Computed values

amorphous SiO₂ surface with an F coverage of 4.1 nm⁻², ligand transfer F* + B(CH3)3 → CH3* + BF(CH3)2, which hands CH3 to a top Si atom (originally bonded to 3 O and 1 F), 1.45 nm² surface cell by rev-vdW-DF2//r2SCAN+rVV10 (remark: r2SCAN+rVV10 missed its lab check on barriers; one patch of a glass that a learned potential made; the surface is metastable, as it has a lower form) → activation energy Ea, referenced to the adsorbed state 1.93 eV, saddle-point energy relative to the separated reactants 1.54 eV, energy barrier of the back reaction from the adsorbed products 2.10 eV, overall barrier including desorption (largest rise from any state to a later one) 1.93 eV